First-principles data

r2SCAN+U predicts that Sr16Cu7MoO28 (P1, triclinic) has a formation energy of -2.32 eV atom⁻¹.
r2SCAN+U gives SrBi3Fe3TiO12 (P1, triclinic) a formation energy of -2.00 eV atom⁻¹.
r2SCAN+rVV10 gives Hf3Te2 (I4/mmm, tetragonal) (ISPIN = 1) a formation energy of -0.71 eV atom⁻¹.
DFT (r2SCAN) predicts that TlSc4S3 (P63/mmc, hexagonal) has a formation energy of -1.69 eV atom⁻¹.
r2SCAN+D4 gives ZrP2O6F2 (P-3m1, trigonal) a formation energy of -2.98 eV atom⁻¹.
optB86b-vdW predicts that GeSi2As3 (C2/m, monoclinic) has a formation energy of -0.05 eV atom⁻¹.
DFT (r2SCAN) gives Ag32F (Pm-3m, cubic) (ISPIN = 1) a formation energy of -0.04 eV atom⁻¹.
r2SCAN+rVV10 predicts that Er2SnTe (I41/amd) has a formation energy of -1.22 eV atom⁻¹.
DFT (r2SCAN) predicts that TiSn2O4 (P42/mbc, tetragonal) has a formation energy of -2.20 eV atom⁻¹.
DFT (r2SCAN) predicts that Mn3Pd7 (Cmmm, orthorhombic) has a formation energy of -0.41 eV atom⁻¹.
DFT (r2SCAN) gives Zr5BBi3 (P63/mcm, hexagonal) a formation energy of -0.59 eV atom⁻¹.
DFT (r2SCAN) gives Sc2MgAl5 (P4/mmm) a formation energy of -0.42 eV atom⁻¹.
HSEsol gives BaAg2O2 (I41/amd) a formation energy of -1.17 eV atom⁻¹.
DFT (r2SCAN) predicts that ScTa4C5 (R-3m, rhombohedral) has a formation energy of -0.76 eV atom⁻¹.
DFT (r2SCAN) predicts that La2O (P4/mmm, tetragonal) has a formation energy of -2.01 eV atom⁻¹.
r2SCAN+U predicts that Mg24Zn4Ni3GeO32 (I4/mmm, tetragonal) has a formation energy of -2.61 eV atom⁻¹.